Calculated properties

With MS-PBEl, we obtain for the (110) surface of CoTe$_2$ (C2/m, monoclinic) (10.0 Å film) an E$_{vac}$ − E$_F$ of 4.73 eV. With r2SCAN+SOC, we obtain for W$_8$Ge$_2$GaSi$_{13}$ (I4mm, tetragonal) (close pair) (remark: doubtful: it includes the strain energy of another functional's geometry) a pair interaction energy E$_{int}$ (negative values indicate attraction) of 0.136 eV. With r2SCAN+D3(BJ), we obtain for the (10$\bar{1}$1) surface of ZnGeO$_3$ ilmenite (12.4 Å film) a specific surface energy of 1.79 J/m^2. With HISS, we obtain for the (010) surface of SrHN (Cmcm, orthorhombic) (12.6 Å film) a conduction band minimum below the vacuum level of 1.04 eV. Calculations on a neutral missing Sr atom in Sr$_2$InSbO$_6$ (C2/m, monoclinic) (30-atom cell, from the pure elements) with BLYP+D3(BJ) (remark: doubtful: it includes the strain energy of another functional's geometry) yield an E$_{form}$ of 10.81 eV. Calculations on neutral C in an interstitial position in Sc$_3$Se (P1, triclinic) (32-atom cell, Sc-rich) with r2SCAN+SOC (remark: doubtful: it includes the strain energy of another functional's geometry) yield an E$_{form}$ of -0.62 eV. Calculations on an Al-on-Sn substitution (next to 6 Se) in Sn$_2$Ge$_2$S$_3$Se$_5$ (P3m1, trigonal) (1 in 6) with DFT (r2SCAN) (remark: doubtful: it includes the strain energy of another functional's geometry) yield an energy of substitution of -0.76 eV. Calculations on a neutral N interstitial in Ti6CSb2 (P-62m) (27-atom cell) with hybrid DFT (HSE06) yield a density of states N(E) averaged over approximately E$_F$ ± 0.4 eV of 0.508 states/eV per atom. Calculations on a Pt-on-Cu substitution in Ti$_2$CuAl$_3$ (P3m1, trigonal) (1 in 4) with PET-MAD-S 1.6 (machine-learned potential) yield an energy of substitution of -1.84 eV. With DFT (PBEsol), we obtain for a Gd-on-Ba substitution in cubic BaSnO$_3$ (Pm$\bar{3}$m, cubic) (25% Gd) a unit-cell parameter a of 4.138 Å and a change in cell volume per atom of 1.204 %. Calculations on a slab model of the (110) surface of Ta$_5$W$_4$Ru (about 9 Å thick, with Ni for the outermost Ru) with hybrid DFT (HSE06) yield a calculated energy gap of 0.00 eV. With N12, we obtain for a slab model of the (100) surface of PdNi$_4$ (about 7 Å thick ({211} on the underlying cubic axes), with Fe for the outermost Ni) a total magnetic moment per atom of 0.99 μ_B/atom. Calculations on InAlPSb (P3m1, trigonal) with PET-OMAD-S (machine-learned potential) yield an average volume per atom of 27.0 Å³/atom. Calculations on Cs2PdH6 (Fm-3m) with DFT (PBEsol) yield a bulk modulus K of 14 GPa. With DFT (r2SCAN), we obtain for the (100) surface of LaScP (I4/mmm, tetragonal) (8.3 Å film) an average distance from each atom to its closest neighbor of 2.859 Å, a slab thickness between the outermost nuclei of 6.663 Å and a closest atom–atom distance of 2.681 Å. With hybrid DFT (HSE06), we obtain for the (11-20) surface of ZnGeN2 (R3m) (4.8 Å film) an ionisation energy of 6.33 eV. Calculations on the (001) surface of SrAg$_2$Te$_2$ (C2/c, monoclinic) (6.8 Å film) with DFT (LDA) yield a calculated energy gap of 0.88 eV. Calculations on a neutral Se-on-Sn antisite (site 3 of 3) in CdSn5Se6 (C2/m) (36-atom cell, from the pure elements) with MS-PBEl (remark: doubtful: it includes the strain energy of another functional's geometry) yield an E$_{form}$ of 1.05 eV. With DFT (PBEsol), we obtain for a neutral P vacancy (site 3 of 6) in In4Ga3P6As (Imm2) (28-atom cell, from the pure elements) an E$_{form}$ of 2.25 eV. With DFT (PBEsol), we obtain for InNiO3 (R3c) a lowest optical phonon frequency at Γ (imaginary shown as negative) of 124.5 cm^-1. With DFT (PBEsol), we obtain for the (001) surface of ZrCrB (P4/nmm, tetragonal) (6.7 Å film) a calculated energy gap of 0.00 eV. Calculations on Ba$_2$Au$_4$ZnGe$_3$ (P$\bar{4}$m2, tetragonal) with PET-OMat-S (machine-learned potential) yield a bulk modulus K of 61 GPa. Calculations on the (10$\bar{1}$0) surface of PdF$_3$ (P321, trigonal) (10.9 Å film) with DFT (LDA) yield a density of states N(E) averaged over approximately E$_F$ ± 0.2 eV of 0.744 states/eV per atom. With MACE-MPA-0 (machine-learned potential), we obtain for CaNb$_2$O$_6$ (C2/m, monoclinic) a G$_{Hill}$ of 45.83 GPa, an aggregate Young's modulus Y (VRH) of 117.6 GPa, a ν (Hill average) of 0.283, an aggregate compressional wave velocity V$_P$ of 6.059 km/s, a transverse sound velocity v$_t$ of the polycrystalline aggregate of 3.331 km/s and a Debye temperature from elastic constants of 454.6 K.